Simulation summary

1. Ta0.6Sc0.4O2.1 on top of GaN: r2SCAN with hybrid band edges (remark: a learned potential made the glass) VBO (GaN relative to Ta0.6Sc0.4O2.1) 1.006 eV
2. ZrO2 with a crystalline Rh overlayer: r²SCAN (remark: a learned potential made the glass) Φm,vac (separated metal slab) 5.110 eV, rigid work of separation 1.415 J/m^2